First-principles data

compound & symmetry & system & method & result \\
\hline
tetragonal NiCoSi4 & I4_1/amd & (110) slab, d_slab = 7.5 Å & PBEsol & average nearest-neighbor distance 2.299 Å; geometric slab thickness excluding atomic radii 5.748 Å; minimum interatomic distance 2.268 Å \\
hexagonal Al5Mo & P6_322 & (10-10) slab, d_slab = 4.3 Å & PBE & average nearest-neighbor distance 2.648 Å; geometric slab thickness excluding atomic radii 2.974 Å; minimum interatomic distance 2.615 Å \\
ScYN2 & - & thin film exposing the (110) face, roughly 10 Å in thickness, a {100} face of the cubic parent, outermost yttrium substituted with gallium & PBE & average nearest-neighbor distance 2.163 Å; separation of the outermost nuclei along the surface normal 6.978 Å; minimum distance d_min from a substitution site to any atom in the rest of the slab 2.059 Å \\
monoclinic Al6AsP2Sb3 & Cm & (010) slab, d_slab = 18.6 Å & PBEsol & average nearest-neighbor distance 2.452 Å; geometric slab thickness excluding atomic radii 17.68 Å; minimum interatomic distance 2.334 Å \\
HgGeBr3Cl3 & - & two-dimensional structure & PBEsol & average nearest-neighbor distance 2.412 Å; separation of the outermost nuclei along the surface normal 2.923 Å; lattice parameter along the a axis 6.378 Å; b lattice parameter 6.798 Å; ⟨dNN⟩ for Cl 2.271 Å; ⟨dNN⟩ for Br 2.542 Å \\
monoclinic AlNbO4 & C2/m & (100) surface, 5.8 Å film & PBEsol & average nearest-neighbor distance 1.840 Å; geometric slab thickness excluding atomic radii 4.069 Å; minimum interatomic distance 1.803 Å \\
tetragonal Al2CuRu & P4/mmm & (110) slab, d_slab = 6.4 Å & PBEsol & average nearest-neighbor distance 2.548 Å; geometric slab thickness excluding atomic radii 4.357 Å; minimum interatomic distance 2.508 Å \\
tetragonal tungsten phosphide & I4_1md & (110) slab, d_slab = 6.8 Å & PBEsol & average nearest-neighbor distance 2.355 Å; geometric slab thickness excluding atomic radii 5.788 Å; minimum interatomic distance 2.280 Å \\
B19 WIr & Pmma & (001) surface, 4.9 Å film & PBE & average nearest-neighbor distance 2.672 Å; geometric slab thickness excluding atomic radii 2.882 Å; minimum interatomic distance 2.672 Å \\
perovskite MgGeO3 & Pnma & (001) surface, 7.4 Å film & r²SCAN & average nearest-neighbor distance 1.896 Å; geometric slab thickness excluding atomic radii 6.644 Å; minimum interatomic distance 1.769 Å \\
Na3AsSe4 & P-421c & (100) surface, 11.1 Å film & PBE & average nearest-neighbor distance 2.598 Å; geometric slab thickness excluding atomic radii 10.42 Å; minimum interatomic distance 2.334 Å \\
orthorhombic InScYN3 & Imm2 & (010) slab, d_slab = 4.7 Å & PBEsol & average nearest-neighbor distance 2.236 Å; geometric slab thickness excluding atomic radii 2.599 Å; minimum interatomic distance 2.142 Å \\
zinc-blende ZnSe & F-43m & (110) surface, 14.2 Å film & PBE & average nearest-neighbor distance 2.448 Å; geometric slab thickness excluding atomic radii 12.48 Å; minimum interatomic distance 2.412 Å \\
Hf & - & (10-10) film, about 11 Å thick, with Zr for the outermost Hf & PBE & average nearest-neighbor distance 3.114 Å; separation of the outermost nuclei along the surface normal 9.117 Å; minimum distance d_min from a substitution site to any atom in the rest of the slab 3.125 Å \\
orthorhombic TiZrHfN3 & Imm2 & (010) slab, d_slab = 9.0 Å & PBE & average nearest-neighbor distance 2.145 Å; geometric slab thickness excluding atomic radii 6.848 Å; minimum interatomic distance 2.056 Å \\
monoclinic Ni7RuSi4 & C2/m & (100) slab, d_slab = 5.1 Å & PBEsol & average nearest-neighbor distance 2.272 Å; geometric slab thickness excluding atomic radii 4.519 Å; minimum interatomic distance 2.213 Å \\
zinc blende tantalum carbide & - & (110) slab, d_slab = 5.1 Å & r²SCAN & average nearest-neighbor distance 2.029 Å; geometric slab thickness excluding atomic radii 3.563 Å; minimum interatomic distance 2.008 Å \\
MnFe5 & C2/m & (100) surface, 10.2 Å film & PBEsol & average nearest-neighbor distance 2.351 Å; geometric slab thickness excluding atomic radii 8.899 Å; minimum interatomic distance 2.292 Å \\
orthorhombic TiZrSi2 & Pmn2_1 & (010) slab, d_slab = 6.8 Å & PBE & average nearest-neighbor distance 2.501 Å; geometric slab thickness excluding atomic radii 5.193 Å; minimum interatomic distance 2.416 Å \\
FeCoNi & - & (010) film, about 9 Å thick (on the ordered crystal's own axes), with Mn for the outermost Fe & PBEsol & average nearest-neighbor distance 2.428 Å; separation of the outermost nuclei along the surface normal 7.081 Å; minimum distance d_min from a substitution site to any atom in the rest of the slab 2.491 Å \\
monoclinic Mo3WSeTe7 & Pm & two-dimensional structure, 2L & PBE+D3(BJ) & average nearest-neighbor distance 2.703 Å; separation of the outermost nuclei along the surface normal 23.93 Å; average interlayer distance d 13.30 Å \\
SnMgGe2O4 & - & two-dimensional structure & r²SCAN & average nearest-neighbor distance 2.023 Å; separation of the outermost nuclei along the surface normal 2.181 Å; lattice parameter along the a axis 5.216 Å; b lattice parameter 5.235 Å; mean Sn–neighbor distance (4 nearest neighbors) 2.239 Å; mean Ge–neighbor distance (4 nearest neighbors) 2.054 Å \\
Ti2CN & R-3m & (11-20) surface, 7.5 Å film & PBEsol & average nearest-neighbor distance 2.043 Å; geometric slab thickness excluding atomic radii 6.066 Å; minimum interatomic distance 1.982 Å \\
lead(II) oxide & - & two-dimensional structure & PBE & average nearest-neighbor distance 2.356 Å; separation of the outermost nuclei along the surface normal 2.387 Å; mean O–neighbor distance (4 nearest neighbors) 2.356 Å \\
body-centered cubic vanadium & - & (311) slab, d_slab = 5.0 Å & PBE & average nearest-neighbor distance 2.325 Å; geometric slab thickness excluding atomic radii 3.947 Å; minimum interatomic distance 2.229 Å \\
tetragonal Mo3Ta3N4 & P4mm & (110) slab, d_slab = 6.5 Å & PBE & average nearest-neighbor distance 2.093 Å; geometric slab thickness excluding atomic radii 4.809 Å; minimum interatomic distance 2.047 Å \\
orthorhombic CoTe2 & Pnnm & (010) surface, 12.6 Å film & PBE & average nearest-neighbor distance 2.528 Å; geometric slab thickness excluding atomic radii 11.43 Å; minimum interatomic distance 2.447 Å \\
GaCl2 & Pnna & (001) surface, 14.2 Å film & PBEsol & average nearest-neighbor distance 2.312 Å; geometric slab thickness excluding atomic radii 13.16 Å; minimum interatomic distance 2.180 Å \\
BaHfN2 & R3m & (11-20) surface, 5.5 Å film & PBEsol & average nearest-neighbor distance 2.121 Å; geometric slab thickness excluding atomic radii 4.272 Å; minimum interatomic distance 1.942 Å \\
tetragonal Pd2LaGe2 & I4/mmm & (100) slab, d_slab = 6.5 Å & PBEsol & average nearest-neighbor distance 2.598 Å; geometric slab thickness excluding atomic radii 4.595 Å; minimum interatomic distance 2.422 Å \\
corundum-type titanium(III) oxide & R-3c & (0001) slab, d_slab = 7.0 Å & PBE & average nearest-neighbor distance 1.926 Å; geometric slab thickness excluding atomic radii 5.624 Å; minimum interatomic distance 1.830 Å \\
monoclinic BiSbTe3 & P2/m & two-dimensional structure, 2L & PBE+D3(BJ) & average nearest-neighbor distance 3.044 Å; separation of the outermost nuclei along the surface normal 17.59 Å; average interlayer distance d 10.08 Å \\